ordered Mg<sub>0.5</sub>Cd<sub>0.5</sub>S<sub>0.75</sub>Te<sub>0.25</sub> (P3m1), (11-20) face, slab thickness = 4.2 Å / PET-OMat-S (machine-learned potential) / surface energy per unit area 0.26 J m-2
Cl<sub>5</sub>CsPb<sub>2</sub> (Immm), (100) face, slab thickness = 6.5 Å / PET-OMAD-S+D3(BJ) (machine-learned potential) / surface energy per unit area 0.39 J m-2
Br<sub>6</sub>MgRbSb (P312), (11-20) face, slab thickness = 10.6 Å / HSEsol (remark: doubtful: it includes the strain energy of another functional's geometry) / surface energy per unit area 0.14 J m-2
RbCaSb (P4/nmm), (100) surface, 8.0 Å film / HSE / surface energy per unit area 0.46 J m-2
KHSe3 (P-1), (100) surface, 18.9 Å film / HISS (remark: doubtful: it includes the strain energy of another functional's geometry) / surface energy per unit area 0.10 J m-2
I<sub>3</sub>K<sub>2</sub>Rb (P-3m1), (11-20) face, slab thickness = 12.6 Å / r²SCAN+rVV10+SOC (remark: doubtful: it includes the strain energy of another functional's geometry) / surface energy per unit area 0.25 J m-2
SrPdSb (P-6m2), (11-20) surface, 11.3 Å film / GGA-PBEsol / surface energy per unit area 0.98 J m-2
Au<sub>4</sub>Cu<sub>3</sub>InSn<sub>4</sub> (C2/m), (100) face, slab thickness = 6.6 Å / PET-OMat-S (machine-learned potential) / surface energy per unit area 0.54 J m-2
Y3RhIn2Al3 (P-62m), (10-10) surface, 18.5 Å film / HSE (remark: doubtful: it includes the strain energy of another functional's geometry) / surface energy per unit area 1.25 J m-2
Cu<sub>5</sub>Ni<sub>4</sub> (I4/mmm), (100) face, slab thickness = 11.2 Å / r²SCAN / surface energy per unit area 2.05 J m-2
ordered In<sub>0.6</sub>Ga<sub>0.4</sub>As<sub>0.8</sub>Sb<sub>0.2</sub> (Cm), (010) face, slab thickness = 4.2 Å / HSE / surface energy per unit area 0.42 J m-2
Cu2Al3 (P-3m1), (11-20) surface, 8.2 Å film / HISS (remark: doubtful: it includes the strain energy of another functional's geometry) / surface energy per unit area 1.03 J m-2